Calculated properties

IrTi<sub>7</sub> (Fm-3m, no. 225) by LDA (VWN) -> density of states within about 0.2 eV of the Fermi energy 1.837 states/eV per atom
MgPtGa (I4mm) by r²SCAN -> E<sub>f</sub> -0.66 eV/atom